Simulation summary

crystal	space group	case	functional	surface energy σ [J m⁻²]
NiGeO<sub>3</sub> (0001) surface	R-3, No. 148	13.6 Å thick film	CHGNet 0.3.0 (machine-learned potential)	0.61